Task: estimate the ωB97X-D3(BJ) result for gaseous Ge(dmamp)2 (name: bis(1-dimethylamino-2-methyl-2-propoxo)germanium).
Answer: largest ∠N–Ge–O 88 ° and oxygen–germanium–oxygen angle 99 °